According to HSE06, N on O's site in cubic Y2O3 in Ia-3 (charge 0, spin 1/2, about C1 symmetry, nucleus: Y with 5 O at 2.26 to 2.32 Å and 1 N at 2.29 Å, 2.29 Å from the atom with the most spin) (remark: the isotropic part lacks core polarization) has a smallest-magnitude principal component of A(⁸⁹Y) of 7.66 MHz, a ⁸⁹Y principal hyperfine coupling constant (intermediate in magnitude) of 8.13 MHz and an yttrium-89 principal hyperfine coupling of greatest magnitude of 8.43 MHz.
According to binary-encounter-Bethe (BEB) theory on Hartree-Fock orbitals with an ωB97M-V threshold, gaseous Ag(Me-amd) (name: (N,N'-dimethylacetamidinato)silver) (remark: not checked against measurements; Hartree-Fock's electronic state may differ from DFT's) has a total ionization cross section at an incident electron energy of 8 eV of 0.322 Å², a total ionization cross section at an incident electron energy of 10 eV of 0.884 Å², a total ionization cross section at an incident electron energy of 12 eV of 1.80 Å², a total ionization cross section at an incident electron energy of 15 eV of 3.51 Å², a total ionization cross section at an incident electron energy of 20 eV of 7.75 Å² and a total ionization cross section at an incident electron energy of 30 eV of 13.9 Å².
At the B2GP-PLYP-D3(BJ)//ωB97X-D3(BJ) level, the gas-phase electron-impact dissociative ionization e + BCl3(PH3) → BCl3⁺ + PH3 + 2e (remark: not checked against measurements) shows a 0 K thermochemical threshold energy of 11.67 eV.
At the r²SCAN level, an O atom (bonded to 2 In and 2 Zn at 1.94 to 2.22 Å) in amorphous In-Ga-Zn-O (In:Ga:Zn = 3:1:2) (defect-free, quenched sample 5) (remark: such values missed their lab check; a learned potential made the glass) shows a ¹⁷O quadrupole coupling C_Q (eQV_zz/h) of 3.37 MHz and a η (EFG) of 0.70.
According to r²SCAN + Boltzmann transport with a constant relaxation time, Cu2Mo3Se4 in P-1 (r2SCAN structure, axes a < b < c) (remark: this method missed its lab check on Hall coefficients for a constant mean free path; the mean Hall coefficient's sign depends on the scattering that is assumed; so anisotropic that a polycrystal's value can lie far from the mean) has an ordinary Hall coefficient R_0 in the weak-field limit at 295 K, averaged over directions (negative for electron-like carriers) of -15.9 ×10⁻¹⁰ m³/C.
According to rev-vdW-DF2//r²SCAN+rVV10, the reaction Al(CH3)3(g) + H* → Al(CH3)2* + CH4(g) (exchange with a surface group; the molecule's C atom bonds to the surface group's H atom, and the rest of the molecule stays on the surface) at a surface N atom on H-terminated AlN(000-1) (H on three top atoms in four, 1.00 nm² cell) (remark: not checked against measurements) has an activation barrier from the adsorbed state of 1.26 eV, a saddle-point energy relative to the separated reactants of -0.76 eV and a reverse barrier from the adsorbed products of 0.99 eV.
According to rev-vdW-DF2 with spin-orbit coupling, a 4-layer stack of H-MoTe2 in AbA BcB CaC AbA stacking (sites lettered from the bottom, anions in capitals, doped by two symmetric gates, carriers at 300 K, atoms held fixed, steps are vacuum above minus below, each extrapolated to the plane midway between the outermost atoms) (remark: the same calculation in r2SCAN+rVV10 missed its lab check) has a potential step at an n-type carrier density of 3×10¹³ cm⁻² of -48.9 mV.
According to PBE0-D3(BJ)//ωB97X-D3(BJ), the OH⁻ + GaO fragmentation channel in DEA to gaseous GaO(OH) (remark: not checked against measurements) has a 0 K thermochemical threshold energy of 2.02 eV.
At the r²SCAN+rVV10 level, oxygen-deficient m-HfO2, S.G. P21/c, 1.56% of the oxygen sublattice vacant without charge compensation (clamped to the polar phase's (111) plane at +2% biaxial strain, in its own lowest orientation, Hf32O63 cell) shows an ECN of Hf of 6.6, a mean Hf bond length of 2.123 angstrom, an ECN of O of 3.4 and a mean O bond length of 2.120 angstrom.
According to r²SCAN+rVV10 on r²SCAN geometries, the recoil ejection of Cl from the surface of Cl-passivated 2×1 Si(100) surface with each dimer atom capped by a single Cl (kick 25° from the outward normal at a random open azimuth to the Cl atom, which has 1 Cl-Si bond to the surface and is outermost, 1.18 nm² cell at 0 K) (remark: the same calculation in r2SCAN missed its lab check on differences between elements' cohesive energies) has a ΔE for removal of neutral Cl to infinity (all atoms frozen) of 4.19 eV.
According to transition-state theory on r²SCAN+rVV10, one He atom in non-crystalline HfAl2O5 (at one cell's bottleneck, in a ring of 2 Al, 3 Hf and 5 O atoms, centred 1.63 Å from the nearest atom of the undisturbed glass, closest contact He to O 1.99 Å) (remark: not checked against measurements; a learned potential made the glass; uncertain by an order of magnitude or more; a real film may be far more permeable) has a common logarithm of that cell's permeation coefficient in mol/(m s Pa) for a dilute gas at 25 °C of -41.6, a common logarithm of that cell's permeation coefficient in mol/(m s Pa) for a dilute gas at 200 °C of -31.2 and a common logarithm of that cell's permeation coefficient in mol/(m s Pa) for a dilute gas at 400 °C of -26.0.
At the r²SCAN+rVV10 level, a neutral Ge atom on Ga's site in clean GaN(11-20) (1.14 nm² cell) (remark: this method missed its lab check; the reference has a trapped carrier, so it depends on that one's depth) shows a segregation energy from the fifth atomic layer to the top atomic layer (negative if favourable) of -1.40 eV, a segregation energy from the fifth atomic layer to the second atomic layer (negative if favourable) of -0.62 eV, a segregation energy from the fifth to the third atomic layer (negative if favorable) of -0.39 eV and a segregation energy from the fifth atomic layer to the fourth atomic layer (negative if favourable) of -0.16 eV.
At the r²SCAN+rVV10 level, the reaction H* + H* → H2(g) (recombinative desorption) at neighbouring atoms of two dimers in one row (Si-H and Si-H) on otherwise clean Si(001)-2×1 with one Sn atom substituted at the nearest equivalent top-layer site that is not bonded to the site (2.36 nm² cell) (remark: a bare dimer is flat rather than buckled in some state) shows a d(H–H) at the TS (bond formed) of 0.81 angstrom, a transition-state interatomic distance of the Si–H bond broken in the reaction, smaller of two values of 2.21 angstrom, a transition-state interatomic distance of the Si–H bond broken in the reaction, larger of two values of 2.21 angstrom and a ν_i(TS), lower bound of 245 cm-1.
According to r²SCAN, Cu migration by the vacancy mechanism in TiN in Fm-3m (on N's site, paired with a vacancy of N) has a m_Cu, lowest-energy state of 0.0 μ_B, a defect relaxation volume in the ground state of 9.1 Å3 and a minimum Cu-Ti distance in the ground state of 2.28 angstrom.
According to rev-vdW-DF2, the Ir(111) surface reaction step IrF6(s) + AlH3(s) → IrF5(s) + AlH3F(s), with (s) denoting an adsorbed surface species (remark: the barrier may be far too high, as the path may not begin at the reactant's lowest pose) has a TS Ir···F distance (bond cleavage) of 2.56 angstrom, a r(F···Al) of the newly forming bond in the transition structure of 3.44 angstrom, an abs(ν_imag) at the TS, rigid slab of 115 cm-1, a net Bader charge on the adsorbate in the activated complex of -0.43 e and a zero-point vibrational energy correction to the forward reaction barrier of -0.05 eV.
At the transition-state theory on CCSD(T)//PBE0-D3(BJ) level, the gas-phase reaction B(OtBu)3 + NH3 → B(NH2)(OtBu)2 + tBuOH (remark: not checked against measurements; the barrier from the reactants' complex may be much higher) shows a decadic logarithm of the rate per molecule (s⁻¹) at T = 200 °C with 100 Pa of the co-reactant of -11.1, a decadic logarithm of the rate per molecule (s⁻¹) at T = 300 °C with 100 Pa of the co-reactant of -8.8 and a decadic logarithm of the rate per molecule (s⁻¹) at T = 400 °C with 100 Pa of the co-reactant of -7.1.
According to ωB97M-V/SMD//B3LYP-D4 with no outer waters, the aqueous conversion of [Cd(C2H2N3)(H2O)5]⁺ (octahedral, singlet, ligand bound by 1 ring N) to [Cd(C2H3N3)(OH)(H2O)3]⁺ (trigonal bipyramidal, singlet, ligand bound by 1 ring N, protonated at ring N) (balanced by liquid water; ligand, in any protonation state: 1,2,4-triazole) (remark: not checked against measurements) has a standard Gibbs energy difference (products − reactants) at 25 °C of 15.2 kJ/mol.
According to r²SCAN+rVV10, w-GaN:Sc with Sc at 33.3% of cation sites ((0001) film at -1% biaxial strain, one quasi-random Ga32Sc16N48 cell) has an average Bader charge of Ga of 1.65 e, an average Bader charge of Sc of 1.89 e and an average Bader charge of N of -1.73 e.
At the r²SCAN+rVV10 level, w-AlN:Yb with Yb at 33.3% of cation sites (stress-free, one quasi-random Al32Yb16N48 cell, single domain) (remark: this method missed its lab check) shows a piezoelectric charge constant d33 of 17.8 pm/V, a piezoelectric charge constant d31 of -7.3 pm/V, a piezoelectric charge constant d15 of -3.9 pm/V and a thin-film piezoelectric coefficient d33,f along c, substrate-clamped of 9.62 pm/V.
According to r²SCAN, an O atom (bonded to 2 Ga and 1 Zn; 2.81 Å from the defect) at an O vacancy holding two H (charge +2; as one H on metal and a hydroxyl; the missing O was bonded to 1 In, 1 Ga and 2 Zn; nearest metals Ga at 1.9 Å, Zn at 2.1 Å, Zn at 2.5 Å, In at 2.6 Å and Ga at 3.5 Å) in InGaZnO4 quenched into the amorphous state at 3 K ps⁻¹ (remark: such values missed their lab check; a learned potential made the glass; includes a lasting rearrangement of the glass) has a ¹⁷O quadrupole coupling C_Q (eQV_zz/h) of 3.95 MHz and a η (EFG) of 0.52.
According to HSE06 ΔSCF on HSE06+D3(BJ) geometries, the mean line of the regular Se atoms inside the monolayer WSe2 in a stack of 1L WSe2 covered by amorphous HfO2 (remark: one small model of the interface) has a difference of the Se 3d binding energy from that of gaseous H2Se (the solid's counted from the valence band maximum of monolayer WSe2, and the gas's from the vacuum level) of -8.44 eV.
At the r²SCAN level, Ni substituting for Al at the asymmetric 35.4° grain boundary (1 -4 1)/(-11 -4 5) (Σ27) in CsCl-type NiAl (lowest arrangement found, 1.92 antisite atoms per nm²) (remark: not checked against measurements) shows a mean energy change per antisite atom on segregation from a substitutional site in bulk NiAl (negative if bound) of -0.73 eV.
According to HSE06, a peroxide defect formed by hole self-trapping (charge state +2) in amorphous In-Ga-Zn-O (In:Ga:Zn = 1:1:2) (on atoms within a few Å of an O site at the top of the valence band, originally bonded to Zn at 1.93 Å, In at 2.13 Å, Zn at 2.15 Å, In at 2.45 Å, Fermi level at the conduction band minimum, against the perfect film) (remark: a learned potential made the glass; not checked against measurements, and a related check on crystals missed; one site in one model; includes a lasting rearrangement of the glass) has an energy of formation for charge state +2 of 4.04 eV.
According to r²SCAN, a Zn atom (bonded to 5 O; 3.63 Å from the defect) at an O vacancy holding one H (charge -1; as H on metal; the missing O was bonded to 1 In, 1 Ga and 2 Zn; nearest metals Ga at 1.9 Å, Zn at 2.0 Å, Zn at 2.3 Å, In at 2.9 Å and Zn at 3.5 Å) in amorphous In-Ga-Zn-O (In:Ga:Zn = 1:3:6) (remark: such values missed their lab check; a learned potential made the glass; it may ionize in a larger cell; metals trap two of the electrons, and in HSE06 such forms are almost never as stable as charge +1) has a ⁶⁷Zn NMR quadrupolar coupling parameter C_Q of 12.7 MHz and a η (EFG) of 0.28.
According to harmonic transition-state theory on rev-vdW-DF2, the reaction Mo(N(CH3)2)4(NH2)* → Mo(N(CH3)2)3(NH2)* + N(CH3)2* on Mo/N-terminated β-Mo2N(001) (remark: this method missed its lab check on barriers) has a log₁₀ of the forward rate constant k_f (s⁻¹) at 200 °C of 11.0, a log₁₀ of the forward rate constant k_f (s⁻¹) at 300 °C of 11.3, a log₁₀ of the forward rate constant k_f (s⁻¹) at 400 °C of 11.5 and a log10 of the reverse rate constant in s⁻¹ at 300 °C, per site at unit coverages of 1.2.
According to r²SCAN+rVV10, one Al atom on free-standing monolayer h-BN with a 21.8° tilt boundary of pentagons and heptagons, with N-N bonds (where it lands from below) has an electrons lost by Al according to Bader charge analysis of 0.48 e, a Hirshfeld spin moment of Al of 0.48 μ_B, a net magnetic moment (spin) of 1 μ_B, a distance of closest approach between Al and N atoms of 2.20 angstrom and a distance of closest approach between Al and B atoms of 2.44 angstrom.
At the GGA-PBEsol level, the band of the O-H stretch of hydrogen-bonded OH bonded to three La (one mode per cell) on hydroxylated hexagonal La2O3(0001) at a coverage of 10.0 OH per nm² (1.2 nm² cell) (remark: such values missed their lab check in r2SCAN+rVV10; one of several forms of this termination) shows a harmonic frequency ω of 2806 cm-1.
According to ωB97X-D3(BJ), gaseous TaFCl4⁻ (doublet, anion of: tetrachlorofluorotantalum) has a r(Ta-F) of 1.871 angstrom, a center-to-ligand d_min(Ta–Cl) of 2.341 angstrom, a longest centre–ligand distance r_max(Ta–Cl) of 2.415 angstrom, a minimum Cl-Ta-Cl angle of 91 degrees, a maximum Cl–Ta–Cl valence angle of 177 degrees and a smallest ∠(Cl–Ta–F) of 89 degrees.
According to ωB97M-V//ωB97X-D3(BJ), the gas-phase dissociative electron attachment e⁻ + BH(OtBu) → B(OtBu) + H⁻ (remark: not checked against measurements) has a 0 K thermochemical threshold energy of 1.42 eV.
At the RPBE//rev-vdW-DF2 level, N2H4* → 2 NH2* on NH-precovered Mo(110) (7.1 NH/nm²) (1.12 nm² cell) (remark: not checked against measurements; the layer has a lower arrangement that the search missed; the search may have missed a lower arrangement of the layer) shows a ΔE_r (each adsorbed species calculated separately) of -2.74 eV.
According to r²SCAN, near-interfacial V_O in an amorphous ZrO2/Al2O3 bilayer, both layers amorphous (3.1 Å into the amorphous ZrO2 from interface 2, at a site bonded to 2 Zr, Fermi level at the VBM of amorphous ZrO2, against O2 molecules) (remark: one site in one model; not checked against measurements) has a formation energy for a defect charge of +1 of 3.09 eV.
At the transition-state theory on rev-vdW-DF2//r²SCAN+rVV10 level, the reaction AlMe3 → C3H8Al* + H* (by C-H scission; AlMe3 = trimethylaluminium) on Cu2O(100) with 5.6 bridging OH/nm² (model of native copper oxide) (1.43 nm² cell, gas at 10 Pa) (remark: this method missed its lab check on sticking probabilities; a lower path may exist; with estimated vibrations) shows a log10(k/s⁻¹) from the adsorbed state at 250 °C of 0.4.